DFT results

With vdW-DF2, we obtain for Pd2Au8InSn (P-1) a D(E) averaged from about 0.4 eV below to about 0.4 eV above EF of 0.316 states/eV per atom.
With PET-OMat-S (machine-learned potential), we obtain for InRh7 (#225) a cell volume per atom of 14.7 Å^3/atom.
Calculations on NaLaSrSTe2 (#63) with BLYP yield a theoretical Eg (direct) of 1.664 eV.
With LDA, we obtain for Al5Cu4Mn (#123) a net magnetization of 0.09 μB/atom.
With r2SCAN+SOC, we obtain for CuPt5 (#189) (applied [0001]–[1-100] shear of +3.6%) a D(E) averaged from about 0.2 eV below to about 0.2 eV above EF of 1.468 states/eV per atom.
With SOGGA, we obtain for Ru2Mo3V4 (#164) a wavenumber of the lowest-lying optical phonon at the Brillouin zone centre (negative if imaginary) of 147.0 1/cm.
With PBE0@PBE, we obtain for alpha-trizinc diphosphide (uniaxially strained by +2.4% along [001], zero transverse strain) a theoretical band gap Eg of 1.82 eV. When unstrained Zn3P2 (P42/nmc) is measured, the band gap is 1.5 eV.
Calculations on SnSTe (#8) with HSE06 (remark: doubtful: it includes the strain energy of another functional's geometry) yield an enthalpy of formation of -0.10 eV per atom.
Calculations on GaAlLi2Se4 (#82) with PBEsol yield an aggregate shear-wave velocity VS of 2.095 km/s and a θD from elastic constants of 245.3 K.
With r2SCAN+rVV10, we obtain for Rh3W (#194) a reflectance R at λ = 589 nm of 63.82 %, a refractive index n (λ = 589 nm) of 5.641, an extinction coefficient k at 589 nm of 4.273, a refractive index n (λ = 193 nm) of 0.968 and an extinction coefficient k at 193 nm of 2.588.
Calculations on TaCs2OCl5 (#107) with DD-RSH-CAM yield a theoretical band gap Eg of 6.15 eV.
With MACE-MPA-0 (machine-learned potential), we obtain for Cu4Ni3Co (#35) a wavenumber of the lowest-lying optical phonon at the Brillouin zone centre (negative if imaginary) of 118.2 1/cm.